First-principles data

With DFT-LDA, we obtain for polar orthorhombic (Pca21) HfO2 with La on 3.12% of the cation sites, Al on 3.12% of the cation sites and compensating vacancies on 1.56% of the O sites (stress-free, one quasi-random Hf30LaAlO63 cell, uniform polarization reversal with the polar and spacer layers swapping roles) (remark: the same calculation in r2SCAN+rVV10 missed its lab check; another path to the same state is lower; real films switch at far lower fields) a homogeneous-switching coercive field from the path's steepest slope, forward of 17.0 MV/cm and an intrinsic coercive field for backward switching, from the steepest slope of the energy path of 18.1 MV/cm. Calculations on nickel-doped HfO<sub>2</sub> in the polar Pca2_1 phase, Ni on 3.12% of cation sites with compensating V_O on 1.56% of O sites (zero external stress, single Hf<sub>31</sub>NiO<sub>63</sub> SQS cell, concerted ferroelectric switching by O migration across the cation layers via Pbcm) with r2SCAN meta-GGA (remark: the same calculation in r2SCAN+rVV10 missed its lab check; real films switch at far lower fields) yield a homogeneous-switching coercive field from the path's steepest slope, forward of 17.9 MV/cm and an intrinsic coercive field for backward switching, from the steepest slope of the energy path of 17.9 MV/cm. Calculations on wurtzite-structure GaN containing 8.33 at.% magnesium and 4.17 at.% niobium relative to total cations (cell relaxed to zero stress, single Ga<sub>42</sub>Mg<sub>4</sub>Nb<sub>2</sub>N<sub>48</sub> SQS, all units switched together via the layered hexagonal phase) with DFT-LDA (remark: the same calculation in r2SCAN+rVV10 missed its lab check; real films switch at far lower fields) yield a homogeneous-switching coercive field from the path's steepest slope, forward of 33.2 MV/cm and an intrinsic coercive field for backward switching, from the steepest slope of the energy path of 34.5 MV/cm. Calculations on substoichiometric polar Pca2_1 Hf<sub>0.5</sub>Zr<sub>0.5</sub>O<sub>2</sub> with uncompensated oxygen vacancies occupying 1.56% of the O sublattice ((001) thin film, in-plane biaxial strain -2%, one Hf<sub>16</sub>Zr<sub>16</sub>O<sub>63</sub> quasirandom supercell, homogeneous ferroelectric switching along the Pbcm path in which O²⁻ penetrates the cation planes) with DFT (PBEsol) (remark: the same calculation in r2SCAN+rVV10 missed its lab check; real films switch at far lower fields) yield a homogeneous-switching coercive field from the path's steepest slope, forward of 19.1 MV/cm and an intrinsic coercive field for backward switching, from the steepest slope of the energy path of 19.2 MV/cm. With DFT (PBEsol), we obtain for Gd-doped wurtzite AlN with Gd on 8.33% of cation sites ((0001) film, -3% biaxial strain, Al<sub>44</sub>Gd<sub>4</sub>N<sub>48</sub> SQS cell, homogeneous polarization switching via the h-BN-like structure) (remark: the same calculation in r2SCAN+rVV10 missed its lab check; real films switch at far lower fields) a homogeneous-switching coercive field from the path's steepest slope, forward of 56.6 MV/cm and an intrinsic coercive field for backward switching, from the steepest slope of the energy path of 57.9 MV/cm. With r2SCAN meta-GGA, we obtain for aluminum-doped HfO<sub>2</sub> in the polar Pca2_1 phase, Al on 6.25% of cation sites with compensating V_O on 1.56% of O sites ((111) thin film, in-plane biaxial strain -1%, one Hf<sub>30</sub>Al<sub>2</sub>O<sub>63</sub> quasirandom supercell, homogeneous ferroelectric switching along the Pbcm path in which O²⁻ penetrates the cation planes) (remark: the same calculation in r2SCAN+rVV10 missed its lab check; real films switch at far lower fields) a homogeneous-switching coercive field from the path's steepest slope, forward of 20.0 MV/cm and an intrinsic coercive field for backward switching, from the steepest slope of the energy path of 16.9 MV/cm. Calculations on wurtzite-structure AlN containing 8.33 at.% calcium and 8.33 at.% titanium relative to total cations (cell relaxed to zero stress, single Al<sub>40</sub>Ca<sub>4</sub>Ti<sub>4</sub>N<sub>48</sub> SQS, all units switched together via the layered hexagonal phase) with r2SCAN+rVV10 (remark: this method missed its lab check; real films switch at far lower fields) yield a homogeneous-switching coercive field from the path's steepest slope, forward of 24.2 MV/cm and an intrinsic coercive field for backward switching, from the steepest slope of the energy path of 23.0 MV/cm. Calculations on polar orthorhombic (Pca21) ZrO<sub>2</sub> with 12.5% Ce on the cation sites, the dopants filling adjacent cation planes in turn, normal to the a axis (mechanically free, Zr<sub>28</sub>Ce<sub>4</sub>O<sub>64</sub> cell, homogeneous polarization reversal along the pathway through the tetragonal polymorph) with r2SCAN meta-GGA (remark: the same calculation in r2SCAN+rVV10 missed its lab check; real films switch at far lower fields) yield a homogeneous-switching coercive field from the path's steepest slope, forward of 7.1 MV/cm and an intrinsic coercive field for backward switching, from the steepest slope of the energy path of 7.2 MV/cm. Calculations on Lu- and Ta-codoped o-ZrO<sub>2</sub> (Pca2₁), Lu at 12.5% and Ta at 12.5% of the cation sublattice (zero external stress, one special quasi-random Zr<sub>24</sub>Lu<sub>4</sub>Ta<sub>4</sub>O<sub>64</sub> cell, domain-wall-free switching with interchange of the spacer and polar layers) with r2SCAN+rVV10 (remark: this method missed its lab check; another path to the same state is lower; real films switch at far lower fields) yield a homogeneous-switching coercive field from the path's steepest slope, forward of 13.1 MV/cm and an intrinsic coercive field for backward switching, from the steepest slope of the energy path of 13.7 MV/cm. Calculations on orthorhombic Pca2₁ ZrO<sub>2</sub> ((001) film, +3% biaxial strain, homogeneous switching via Pbcm with O crossing the cation planes) with DFT-LDA (remark: the same calculation in r2SCAN+rVV10 missed its lab check; real films switch at far lower fields) yield a homogeneous-switching coercive field from the path's steepest slope, forward of 12.7 MV/cm and an intrinsic coercive field for backward switching, from the steepest slope of the energy path of 12.7 MV/cm. With r2SCAN meta-GGA, we obtain for Hf<sub>0.5</sub>Zr<sub>0.5</sub>O<sub>2</sub> (Pca2₁) doped with Te at 3.12% of the cation sublattice (zero external stress, one special quasi-random Zr<sub>16</sub>Hf<sub>15</sub>TeO<sub>64</sub> cell, domain-wall-free switching with interchange of the spacer and polar layers) (remark: the same calculation in r2SCAN+rVV10 missed its lab check; another path to the same state is lower; real films switch at far lower fields) a homogeneous-switching coercive field from the path's steepest slope, forward of 13.0 MV/cm and an intrinsic coercive field for backward switching, from the steepest slope of the energy path of 13.1 MV/cm. With r2SCAN+rVV10, we obtain for Mg/O co-substituted wurtzite Al<sub>0.67</sub>Sc<sub>0.33</sub>N (2.08% of cation sites Mg, 2.08% of anion sites O) (cell relaxed to zero stress, single Al<sub>31</sub>Sc<sub>16</sub>MgN<sub>47</sub>O SQS, all units switched together via the layered hexagonal phase) (remark: this method missed its lab check; real films switch at far lower fields) a homogeneous-switching coercive field from the path's steepest slope, forward of 11.8 MV/cm and an intrinsic coercive field for backward switching, from the steepest slope of the energy path of 11.6 MV/cm. Calculations on scandium-doped Hf<sub>0.5</sub>Zr<sub>0.5</sub>O<sub>2</sub> in the polar Pca2_1 phase, Sc on 6.25% of cation sites with compensating V_O on 1.56% of O sites ((111) layer under equibiaxial strain of +2%, one Hf<sub>15</sub>Zr<sub>15</sub>Sc<sub>2</sub>O<sub>63</sub> special quasi-random cell, domain-wall-free polarization reversal through the tetragonal phase) with r2SCAN meta-GGA (remark: the same calculation in r2SCAN+rVV10 missed its lab check; real films switch at far lower fields) yield a homogeneous-switching coercive field from the path's steepest slope, forward of 7.4 MV/cm and an intrinsic coercive field for backward switching, from the steepest slope of the energy path of 7.3 MV/cm. With DFT-LDA, we obtain for Gd- and Ta-codoped o-Hf<sub>0.5</sub>Zr<sub>0.5</sub>O<sub>2</sub> (Pca2₁), Gd at 3.12% and Ta at 3.12% of the cation sublattice (zero external stress, single Hf<sub>15</sub>Zr<sub>15</sub>GdTaO<sub>64</sub> SQS cell, concerted ferroelectric switching by O migration across the cation layers via Pbcm) (remark: the same calculation in r2SCAN+rVV10 missed its lab check; real films switch at far lower fields) a homogeneous-switching coercive field from the path's steepest slope, forward of 17.3 MV/cm and an intrinsic coercive field for backward switching, from the steepest slope of the energy path of 18.0 MV/cm. With DFT-LDA, we obtain for wurtzite ZnO with Mg on 33.3% of the cation sites ((0001) film at +1% biaxial strain, one quasi-random Zn32Mg16O48 cell, uniform polarization reversal through the layered hexagonal structure) (remark: the same calculation in r2SCAN+rVV10 missed its lab check; real films switch at far lower fields) a homogeneous-switching coercive field from the path's steepest slope, forward of 19.9 MV/cm and an intrinsic coercive field for backward switching, from the steepest slope of the energy path of 20.0 MV/cm. With r2SCAN+rVV10, we obtain for orthorhombic Pca2₁ HfO<sub>2</sub> ((011) film, ε<sub>biax</sub> = -2%, homogeneous ferroelectric switching with a tetragonal intermediate structure) (remark: this method missed its lab check; real films switch at far lower fields) a homogeneous-switching coercive field from the path's steepest slope, forward of 19.0 MV/cm and an intrinsic coercive field for backward switching, from the steepest slope of the energy path of 19.0 MV/cm. Calculations on barium-doped HfO<sub>2</sub> in the polar Pca2_1 phase, Ba on 3.12% of cation sites with compensating V_O on 1.56% of O sites (fully relaxed, one Hf<sub>31</sub>BaO<sub>63</sub> SQS, uniform switching through the tetragonal P4_2/nmc structure) with DFT-LDA (remark: the same calculation in r2SCAN+rVV10 missed its lab check; real films switch at far lower fields) yield a homogeneous-switching coercive field from the path's steepest slope, forward of 15.2 MV/cm and an intrinsic coercive field for backward switching, from the steepest slope of the energy path of 9.0 MV/cm. Calculations on Gd-doped wurtzite AlN with Gd on 16.7% of cation sites ((0001) film, +3% biaxial strain, Al<sub>40</sub>Gd<sub>8</sub>N<sub>48</sub> SQS cell, homogeneous polarization switching via the h-BN-like structure) with r2SCAN meta-GGA (remark: the same calculation in r2SCAN+rVV10 missed its lab check; real films switch at far lower fields) yield a homogeneous-switching coercive field from the path's steepest slope, forward of 24.1 MV/cm and an intrinsic coercive field for backward switching, from the steepest slope of the energy path of 23.9 MV/cm. Calculations on polar orthorhombic (Pca21) HfO2 with Si on 6.25% of the cation sites ((001) film at +1% biaxial strain, one quasi-random Hf30Si2O64 cell, uniform polarization reversal with oxygen crossing the cation planes, through Pbcm) with DFT (PBEsol) (remark: the same calculation in r2SCAN+rVV10 missed its lab check; the polar phase is strongly distorted; real films switch at far lower fields) yield a homogeneous-switching coercive field from the path's steepest slope, forward of 21.7 MV/cm and an intrinsic coercive field for backward switching, from the steepest slope of the energy path of 22.5 MV/cm. Calculations on cation–anion codoped Pca2₁ ZrO<sub>2</sub> (Nb on 12.5% of cation sites, N on 6.25% of anion sites) (zero external stress, single Zr<sub>28</sub>Nb<sub>4</sub>O<sub>60</sub>N<sub>4</sub> SQS cell, concerted ferroelectric switching by O migration across the cation layers via Pbcm) with DFT (PBEsol) (remark: the same calculation in r2SCAN+rVV10 missed its lab check; real films switch at far lower fields) yield a homogeneous-switching coercive field from the path's steepest slope, forward of 13.3 MV/cm and an intrinsic coercive field for backward switching, from the steepest slope of the energy path of 13.4 MV/cm. With DFT-LDA, we obtain for La-doped wurtzite Al<sub>0.75</sub>Sc<sub>0.25</sub>N with La on 16.7% of cation sites (cell relaxed to zero stress, single Al<sub>28</sub>Sc<sub>12</sub>La<sub>8</sub>N<sub>48</sub> SQS, all units switched together via the layered hexagonal phase) (remark: the same calculation in r2SCAN+rVV10 missed its lab check; real films switch at far lower fields) a homogeneous-switching coercive field from the path's steepest slope, forward of 15.1 MV/cm and an intrinsic coercive field for backward switching, from the steepest slope of the energy path of 23.4 MV/cm. With DFT-LDA, we obtain for Lu-doped wurtzite Al<sub>0.67</sub>Sc<sub>0.33</sub>N with Lu on 8.33% of cation sites (cell relaxed to zero stress, single Al<sub>28</sub>Sc<sub>16</sub>Lu<sub>4</sub>N<sub>48</sub> SQS, all units switched together via the layered hexagonal phase) (remark: the same calculation in r2SCAN+rVV10 missed its lab check; real films switch at far lower fields) a homogeneous-switching coercive field from the path's steepest slope, forward of 7.0 MV/cm and an intrinsic coercive field for backward switching, from the steepest slope of the energy path of 6.7 MV/cm. Calculations on cation–anion codoped Pca2₁ ZrO<sub>2</sub> (Al on 6.25% of cation sites, F on 3.12% of anion sites) (zero external stress, single Zr<sub>30</sub>Al<sub>2</sub>O<sub>62</sub>F<sub>2</sub> SQS cell, concerted ferroelectric switching by O migration across the cation layers via Pbcm) with DFT (PBEsol) (remark: the same calculation in r2SCAN+rVV10 missed its lab check; real films switch at far lower fields) yield a homogeneous-switching coercive field from the path's steepest slope, forward of 13.6 MV/cm and an intrinsic coercive field for backward switching, from the steepest slope of the energy path of 11.4 MV/cm. With r2SCAN+rVV10, we obtain for polar orthorhombic (Pca21) HfO2 with Ni on 6.25% of the cation sites and compensating vacancies on 3.12% of the O sites (stress-free, one quasi-random Hf30Ni2O62 cell, uniform polarization reversal with the polar and spacer layers swapping roles) (remark: this method missed its lab check; another path to the same state is lower; real films switch at far lower fields) a homogeneous-switching coercive field from the path's steepest slope, forward of 18.9 MV/cm and an intrinsic coercive field for backward switching, from the steepest slope of the energy path of 16.9 MV/cm.